{"compound": "Hf₄CN₃", "space_group": "Pm3̄m, #221", "method": "PBEsol + spin-orbit coupling", "λ_e-ph": 0.55, "share of the total EPC constant due to the three lowest-frequency phonon branches [%]": 20, "superconducting T_c [K]": 3.1, "superconducting critical temperature T_c (anisotropic calculation) [K]": 3.3, "Tc (McMillan) [K]": 3.8, "superconducting transition temperature from the Allen–Dynes formula [K]": 3.9}
{"compound": "ScNi", "space_group": "Pm-3m", "method": "r2SCAN", "λ_e-ph": 0.27, "share of the total EPC constant due to the three lowest-frequency phonon branches [%]": 69, "superconducting T_c [K]": 0.00, "superconducting critical temperature T_c (anisotropic calculation) [K]": 0.00, "phonon-enhanced Sommerfeld coefficient [mJ/(K² mol of formula units)]": 3.9, "electronic density of states N(E_F) for both spin directions [per eV per atom]": 0.65}
{"compound": "CrB-type vanadium monoboride", "method": "r2SCAN", "λ_e-ph": 0.20, "share of the total EPC constant due to the three lowest-frequency phonon branches [%]": 39, "superconducting T_c [K]": 0.00, "superconducting critical temperature T_c (anisotropic calculation) [K]": 0.00, "phonon-enhanced Sommerfeld coefficient [mJ/(K² mol of formula units)]": 1.6, "electronic density of states N(E_F) for both spin directions [per eV per atom]": 0.29}
{"compound": "Pd₂SrSi₂", "space_group": "I4/mmm, #139", "method": "r2SCAN", "λ_e-ph": 0.57, "share of the total EPC constant due to the three lowest-frequency phonon branches [%]": 41, "superconducting T_c [K]": 2.0, "superconducting critical temperature T_c (anisotropic calculation) [K]": 2.1, "Tc (McMillan) [K]": 2.4, "superconducting transition temperature from the Allen–Dynes formula [K]": 2.4}
{"compound": "YAg2", "space_group": "I4/mmm", "method": "r2SCAN", "λ_e-ph": 0.19, "share of the total EPC constant due to the three lowest-frequency phonon branches [%]": 45, "superconducting T_c [K]": 0.00, "superconducting critical temperature T_c (anisotropic calculation) [K]": 0.00, "phonon-enhanced Sommerfeld coefficient [mJ/(K² mol of formula units)]": 3.2, "electronic density of states N(E_F) for both spin directions [per eV per atom]": 0.39}
{"compound": "Al₅IrY", "space_group": "P4/mmm, #123", "method": "PBEsol + spin-orbit coupling", "λ_e-ph": 0.25, "share of the total EPC constant due to the three lowest-frequency phonon branches [%]": 26, "superconducting T_c [K]": 0.00, "superconducting critical temperature T_c (anisotropic calculation) [K]": 0.00, "phonon-enhanced Sommerfeld coefficient [mJ/(K² mol of formula units)]": 5.2, "electronic density of states N(E_F) for both spin directions [per eV per atom]": 0.25}
{"compound": "B2 nickel monoaluminide", "method": "r2SCAN", "λ_e-ph": 0.27, "share of the total EPC constant due to the three lowest-frequency phonon branches [%]": 82, "superconducting T_c [K]": 0.00, "superconducting critical temperature T_c (anisotropic calculation) [K]": 0.00, "phonon-enhanced Sommerfeld coefficient [mJ/(K² mol of formula units)]": 2.4, "electronic density of states N(E_F) for both spin directions [per eV per atom]": 0.39}
{"compound": "Ir₇Mg₄As₆", "space_group": "Im3̄m, #229", "method": "r2SCAN", "λ_e-ph": 0.63, "share of the total EPC constant due to the three lowest-frequency phonon branches [%]": 16, "superconducting T_c [K]": 2.5, "superconducting critical temperature T_c (anisotropic calculation) [K]": 2.4, "Tc (McMillan) [K]": 2.8, "superconducting transition temperature from the Allen–Dynes formula [K]": 2.8}
{"compound": "Pb₃Sr₂", "space_group": "P4/mbm, #127", "method": "r2SCAN", "λ_e-ph": 0.78, "share of the total EPC constant due to the three lowest-frequency phonon branches [%]": 36, "superconducting T_c [K]": 2.0, "superconducting critical temperature T_c (anisotropic calculation) [K]": 2.1, "Tc (McMillan) [K]": 2.2, "superconducting transition temperature from the Allen–Dynes formula [K]": 2.3}
{"compound": "In₈Mg₃Sr₃", "space_group": "Immm, #71", "method": "r2SCAN", "λ_e-ph": 0.38, "share of the total EPC constant due to the three lowest-frequency phonon branches [%]": 21, "superconducting T_c [K]": 0.12, "superconducting critical temperature T_c (anisotropic calculation) [K]": 0.15, "Tc (McMillan) [K]": 0.14, "superconducting transition temperature from the Allen–Dynes formula [K]": 0.14}
{"compound": "GaCo₅", "space_group": "C2/m, #12", "method": "PBEsol", "EPC constant λ for minority-spin electrons": 0.65, "transport e-ph coupling strength of minority-spin electrons": 0.70}
{"compound": "Ga₇Pd₃", "space_group": "Im3̄m, #229", "method": "r2SCAN", "λ_e-ph": 0.39, "share of the total EPC constant due to the three lowest-frequency phonon branches [%]": 15, "superconducting T_c [K]": 0.15, "superconducting critical temperature T_c (anisotropic calculation) [K]": 0.17, "Tc (McMillan) [K]": 0.18, "superconducting transition temperature from the Allen–Dynes formula [K]": 0.18}
{"compound": "Sn₂ZnLu", "space_group": "P4/nmm, #129", "method": "r2SCAN", "λ_e-ph": 0.66, "share of the total EPC constant due to the three lowest-frequency phonon branches [%]": 45, "superconducting T_c [K]": 1.4, "superconducting critical temperature T_c (anisotropic calculation) [K]": 1.4, "Tc (McMillan) [K]": 1.7, "superconducting transition temperature from the Allen–Dynes formula [K]": 1.8}
{"compound": "In₃Au₂RhMg₃", "space_group": "P6̄2m, #189", "method": "PBEsol + spin-orbit coupling", "λ_e-ph": 0.38, "share of the total EPC constant due to the three lowest-frequency phonon branches [%]": 40, "superconducting T_c [K]": 0.00, "superconducting critical temperature T_c (anisotropic calculation) [K]": 0.14, "phonon-enhanced Sommerfeld coefficient [mJ/(K² mol of formula units)]": 10, "electronic density of states N(E_F) for both spin directions [per eV per atom]": 0.35}
{"compound": "Ga₂Ta₃", "space_group": "P4/mbm, #127", "method": "PBEsol + spin-orbit coupling", "λ_e-ph": 0.20, "share of the total EPC constant due to the three lowest-frequency phonon branches [%]": 20, "superconducting T_c [K]": 0.00, "superconducting critical temperature T_c (anisotropic calculation) [K]": 0.00, "phonon-enhanced Sommerfeld coefficient [mJ/(K² mol of formula units)]": 4.6, "electronic density of states N(E_F) for both spin directions [per eV per atom]": 0.32}
{"compound": "HfZr2N", "space_group": "Cmc21", "method": "r2SCAN", "λ_e-ph": 0.32, "share of the total EPC constant due to the three lowest-frequency phonon branches [%]": 17, "superconducting T_c [K]": 0.00, "superconducting critical temperature T_c (anisotropic calculation) [K]": 0.00, "phonon-enhanced Sommerfeld coefficient [mJ/(K² mol of formula units)]": 7.3, "electronic density of states N(E_F) for both spin directions [per eV per atom]": 0.59}